Calculated properties

orthorhombic TaWO4 (tantalum tungsten oxide) (Cmmm), (010)-oriented surface, 14.2 Å slab | DFT-LDA | density of states within about 0.2 eV of the Fermi level: 0.441 states/eV per atom